* rhombohedral Bi2Te3 in R-3m, interstitial Zn: r2SCAN+rVV10 with HSE06 band edges (remark: a further charge may be stable; a lower state may be missing; this method missed its lab check) highest stable charge 2 e, lowest stable charge 0.00 e
* gallium zinc oxide (amorphous, 5 Ga per 1 Zn), Ga atom (bonded to 4 O; 3.68 Å from the defect) at an O vacancy holding two H (charge 0; as two H on metals; the missing O was bonded to 3 Ga; nearest metals Ga at 1.9 Å, Ga at 2.1 Å, Ga at 2.6 Å, Ga at 3.0 Å and Ga at 3.4 Å): r2SCAN meta-GGA (remark: not checked against measurements; a learned potential made the glass; with the core hole its sign may differ) initial-state Ga 1s binding-energy shift (relative to its element's mean in the defect-free film) -0.09 eV, initial-state Ga 1s binding-energy shift (relative to the same atom without the defect) -0.07 eV
* TaN–monoclinic HfO2–TaN junction with all three layers (001)-oriented, Ta atom (bonded to 5 N at 2.06 to 2.38 Å; 2.1 Å from the defect's centre; in the electrode's outer plane) at an O vacancy (1.9 Å into the monoclinic HfO2(001) from the electrode's outer plane) in a stack: r2SCAN ΔSCF (remark: atoms' shifts narrowly missed their lab check; one small model of the interface; the stack has a lower, rebuilt form; atoms move off their sites) core-level Ta 4f binding-energy shift (relative to the same atom without the defect) -0.29 eV
* SiH2I2 adsorbed on Ru/Si-terminated CsCl-type RuSi(110) precovered with 2.1 tmm per nm², 0.97 nm² cell, tmm: trimethylenemethane: rev-vdW-DF2 (remark: the surface itself rearranges; the layer rearranges into a higher form than its reference, and a lower one may exist; it may split as it lands) shortest bond from adsorbate Si to surface Ru 2.39 Å, shortest bond from adsorbate H to surface Ru 1.67 Å, I-Si bond length within the adsorbate 2.54 Å, longest Si-H bond length within the adsorbate 1.79 Å
* bare θ-TaN(0001), ending in Ta, O atom (in C3H7O; bonded to C, and to 3 Ta of the surface) of reacted iPrOH (split into C3H7O (on Ta) and H (on Ta)), at a coverage of 1.12/nm²: r2SCAN ΔSCF on r2SCAN+rVV10 geometries (remark: its lab check passed, but had no case like this; the surface is metastable, as it has a lower form; other products may be lower) core-level O 1s binding energy (from the Fermi level, calibrated to one measured line) 532.45 eV
* clean GaN(10-10) surface, ordered monolayer of the thiol C12H10S (R-SH → RS* + H*, R = biphenyl-4-yl, H* on a surface anion): BEEF-vdW on rev-vdW-DF2 geometries (remark: this kind of calculation missed its lab check) packing density with the lowest energy per molecule (out of 2.43, 3.04 and 4.06) 3.04 molecules/nm²
* Pd-segregated Cu(111)/wz-AlN(000-1) coincidence interface, N-terminated, solute coverage 1 atom per 0.72 nm², 13:9 coincidence cell, 13.9° rotation, AlN strained -2.2% and -2.2%: r2SCAN meta-GGA (remark: this method missed its lab check; an idealized interface, with no sites tried inside the AlN; the cell's two interfaces act on each other across the thin layer; the fracture surfaces are metastable; the conductor would break within itself first; includes a transfer of charge that parted faces wouldn't have) Rice-Wang change in the work of separation per solute atom (negative if embrittling) (solute on the AlN fracture surface) 0.44 eV, change in the work of separation per area (solute on the AlN fracture surface) 0.10 J/m²
* AlN, Hf–vacancy defect pair (Hf_Al–V_Al), charge +1, spin 3/2, about Cs symmetry, nucleus: N with 3 Al at 1.87 to 1.89 Å, with the most spin, mean of 2 alike: r2SCAN on HSE06 geometries (remark: the ground state is unsure; in a test radical the isotropic part was over 25% off the all-electron value) isotropic ¹⁴N hyperfine coupling a 16.9 MHz, axial ¹⁴N hyperfine coupling b (A∥ = a + 2b) 12.3 MHz
* baddeleyite-type HfO2, Si–H defect pair (Si_Hf–H_i), total spin moment of 0 μB in the +1 charge state and 1 μB in the 0 charge state: r2SCAN meta-GGA (remark: one charge is never the lowest (negative U); one vibration describes it poorly; such values missed their lab check) Huang Rhys factor (charge +1, from the geometry of charge 0) 48, effective phonon energy (charge +1, along the +1/0 configuration coordinate) 54 meV, effective phonon energy (charge 0, along the +1/0 configuration coordinate) 30 meV
* amorphous InGaZnO4 surface with 6.9 OH groups per nm², gain peak (mostly the bend of OH bonded to Al and In) in the infrared difference spectrum (after less before, reacting groups only, field normal to the surface, 20 cm-1 line width) of the step O-AlCl2* + H2O → O-AlCl(OH)* + HCl (earlier: AlCl3 monomer binds at O-H and loses Cl as HCl), computational cell 1.2 nm² in area: r2SCAN+rVV10 (remark: not checked against measurements; one small patch, and a learned potential made the glass; noisy force constants; the product may have lower forms) infrared intensity gained (per cell, as that of one line of the same height) 6.1 km/mol
* Al(N(CH3)2)3 adsorbed on Al/Ni-terminated NiAl(110) precovered with 2.4 acac per nm², 1.64 nm² cell, acac: acetylacetonate: rev-vdW-DF2 shortest bond from adsorbate Al to surface Ni 2.46 Å, shortest bond from adsorbate Al to surface Al 2.83 Å, shortest bond from adsorbate N to surface Al 2.04 Å, longest Al-N bond length within the adsorbate 1.97 Å, longest C-N bond length within the adsorbate 1.48 Å
* HfO2 (polar orthorhombic, No. 29) doped with Si and Ti on 6.25% and 6.25% of the cation sites respectively, fully relaxed, single Hf28Si2Ti2O64 SQS: r2SCAN+rVV10 (remark: the polar phase is strongly distorted) mean Born effective charge of Si 4.28 e, mean Born effective charge of Hf 5.21 e, mean Born effective charge of Ti 5.33 e, mean Born effective charge of O -2.58 e